According to r²SCAN, Li3GaF6 (Pna21) has a bulk over shear modulus of 1.84, a longitudinal sound speed of 5.64 km/s, a transverse sound speed of 3.16 km/s, a mean sound speed of 3.52 km/s, a Debye temperature of 489 K and a minimum lattice thermal conductivity of 1.5 W/(m K).
At the r2SCAN shifted to the HSE06 gap level, Y2O2Se (P-3m1) shows a refractive index at long wavelengths of 2.23, an electronic permittivity of 4.99, a refractive index at 589 nm of 2.31, a birefringence at long wavelengths of 0.036, a birefringence at 589 nm of 0.036 and a Abbe number of 24.
According to r²SCAN, Co4SnSb12 (Im-3) has a nearest neighbours (Co–Sb) of 2.55 Å and a nearest neighbours (Sn–Sb) of 3.36 Å.
According to r²SCAN, La3In2Ga4 (C2/m) has a colour CIELAB (L*) of 73, a colour CIELAB (a*) of 1, a colour CIELAB (b*) of -2 and a colour CIELAB (C*) of 2.
At the r²SCAN level, Co2NiAl3 (P4/mmm) shows a reflectance (450 nm) of 40 %, a reflectance (550 nm) of 44 %, a reflectance (633 nm) of 46 % and a reflectance (650 nm) of 46 %.
At the r²SCAN level, Sc3Co (Pnma) shows a states at the Fermi level per eV per atom of its element (Sc 3d) of 0.97 and a states at the Fermi level per eV per atom of its element (Co 3d) of 0.38.
At the r²SCAN level, FeRhPt2 (Cmmm) shows a site moments (Fe) of 3.43 μB, a site moments (Rh) of 0.64 μB and a site moments (Pt) of 0.37 μB.
According to r2SCAN+rVV10, FrCaBr3 (Pm-3m) has a volume of 36.5 Å³ per atom.